HSE06 on r²SCAN geometries gives an O atom (bonded to 3 Ga; 3.16 Å from the defect) at an O vacancy holding one H (charge +1; as H on metal; the missing O was bonded to 3 Ga; nearest metals Ga at 1.8 Å, Ga at 1.8 Å, Ga at 2.6 Å, Ga at 3.1 Å and Ga at 3.4 Å) in amorphous-phase Ga2O3 (remark: such values missed their lab check; a learned potential made the glass) an electric quadrupole coupling constant C_Q of the O-17 nucleus of 6.92 MHz. ωB97M-V//ωB97X-D3(BJ) predicts that gaseous GeI⁻ (anion of: iodogermylidyne radical) has a spin degeneracy of the electronic ground state of 3. RPBE//r²SCAN+rVV10 predicts that the reaction Hf(C2H5)* + Cl* + C2H6(g) → Hf(C2H5)2* + HCl(g) at a top Hf atom (originally bonded to 4 O and 3 Cl) on chlorinated monoclinic HfO2(-111) surface at a Cl coverage of 9.2 nm⁻² (in-plane supercell area: 1.31 nm2) (remark: not checked against measurements; includes the strain of a crowded layer; may include a rearrangement of the surface) has a reaction energy for uptake of the ligand of 2.11 eV. DD-PBE0 predicts that an O vacancy in amorphous In-Ga-Zn oxide (In:Ga:Zn = 5:1:6) (162-atom sample no. 4, Fermi level at the conduction band minimum, against ½O2) (remark: a learned potential made the glass; not checked against measurements; corrected for the glass's own relaxation) has a defect formation energy at the lowest-energy site, q = +2 of 2.82 eV and a defect formation energy at the lowest-energy site, q = 0 of 2.79 eV. rev-vdW-DF2 gives H2/Rh(111) with 2.5 EtCp nm⁻² preadsorbed (periodic surface cell of 1.57 square nanometres) (remark: this method missed its lab check on clean surfaces; an adsorbed state may be short-lived; it may split as it lands) a surface binding energy of the adsorbate, E_b (negative if bound) of -0.05 eV. r²SCAN + Boltzmann transport with a constant relaxation time predicts that OsGe2 (osmium digermanide) (No. 12) (r²SCAN geometry, b < c < a setting) (remark: this method missed its lab check on Hall coefficients for a constant mean free path; its Fermi surface is small, so slight doping could change this greatly; it has a gap, or nearly one, in some functional, so may be no metal; a component's sign depends on the scattering that is assumed; so anisotropic that a polycrystal's value can lie far from the mean) has a direction-averaged ordinary low-field Hall coefficient R_H at 295 K (negative for electrons) of -5.96 ×10⁻¹⁰ m³/C. binary-encounter-Bethe (BEB) theory on Hartree-Fock orbitals with an ωB97M-V threshold gives gaseous Si(CH2Ph)(OMe)3 (name: (benzyl)trimethoxysilane) (remark: not checked against measurements) an electron-impact total ionization cross section (TICS) at 70 eV of 29.4 Å², an electron-impact total ionization cross section (TICS) at 100 eV of 29.1 Å², an electron-impact total ionization cross section (TICS) at 200 eV of 23.6 Å², an electron-impact total ionization cross section (TICS) at 500 eV of 14.1 Å² and an electron-impact total ionization cross section (TICS) at 1000 eV of 8.60 Å². ωB97X-D3(BJ) gives gaseous BrCl (name: bromine monochloride) a zero-point energy E_ZP of 0.029 eV and a harmonic frequency of 470 cm^-1. ωB97X-D3(BJ) predicts that the gas-phase reaction HfI4 + cyclo[OSiH2OSiH2] → Hf(OSiH2OSiH2I)I3 (second reactant: a molecular model of a siloxane ring of two Si; surface modeled: silica) (remark: the new group bends back onto the metal, which a surface may not allow; the bond is only partly broken in the product) has a hafnium–iodine distance across the broken bond in the product of 3.12 Å, a MBO of the broken Hf–I bond in the product of 0.32, a newly formed Hf–O bond distance in the product of 1.92 Å, a MBO of the newly formed Hf–O bond in the product of 1.06, a newly formed Si–I bond distance in the product of 2.46 Å and a MBO of the newly formed Si–I bond in the product of 1.01. r²SCAN+rVV10 gives polar Pca2₁ Hf0.5Zr0.5O2 containing Al on 6.25% of cation sites together with compensating O-site vacancies on 1.56% of O sites (biaxially strained (+2%) (111) film, single Hf15Zr15Al2O63 SQS, coherent polarization reversal by exchange of the polar and nonpolar spacer layers) a mean anion displacement relative to the cations of 0.382 Å and a Z* of an anion averaged over its travel of -1.95 e. r2SCAN meta-GGA predicts that Co on Al's site at the antiphase boundary on (112) in RuAl (Pm-3m) (with a shift of 1/2[11-1], after sliding sideways from the ideal structure) (remark: this method probably overstates the magnetism) has a magnetic moment of Co at the site nearest the fault plane of 1.87 Bohr magnetons and a local magnetic moment on Co in the bulk-like region away from the fault of 2.14 Bohr magnetons. r²SCAN+rVV10 gives the reaction Hf* + 4 Hhfac(g) → Hf vacancy holding 4 H + Hf(hfac)4(g) at a top Hf atom (originally bonded to 6 O) on clean m-HfO2(-111) (in-plane supercell area: 1.31 nm2) (remark: this method missed its lab check on which materials etch) a net reaction energy per atom removed of -3.21 eV.